Simulation summary

* Ba3HfFe2O9 in P-3m1, neutral Ba vacancy (site 2 of 2), 30-atom cell: BLYP computed E<sub>LUMO</sub> − E<sub>HOMO</sub> 0.142 eV
* CdHg<sub>3</sub>S<sub>2</sub>Te<sub>2</sub> in R3m, no. 160, neutral Cd vacancy, supercell of 32 atoms: BLYP computed E<sub>LUMO</sub> − E<sub>HOMO</sub> 0.000 eV
* tin telluride SnTe in Pnma, no. 62, Se dopant on a Te site, x_Se = 12.5%: DFT-LDA computed E<sub>LUMO</sub> − E<sub>HOMO</sub> 0.000 eV
* tungsten aluminum oxide WAlO<sub>4</sub> in C2/m, no. 12, Ir dopant on a W site, 1 of 6 replaced: DFT-LDA computed E<sub>LUMO</sub> − E<sub>HOMO</sub> 0.224 eV